Calculated properties

trigonal CdS4Te2Zn5 (space group P3m1), neutral tellurium on the zinc site (Te(Zn)) (site 4 of 5), 36-atom supercell / DFT-PBEsol / calculated maximum gap around the Fermi energy: 0.208 eV / calculated ε(lowest unoccupied) − ε(highest occupied): 0.208 eV